{"formula": "NiAuSn8", "sg": "C222", "case": "+3% biaxial strain in the (001) plane, other dimensions held", "xc": "PBEsol", "density of states within about 0.2 eV of the Fermi level [states/eV per atom]": 0.447, "mean in-plane stress, positive in tension [GPa]": 3.737}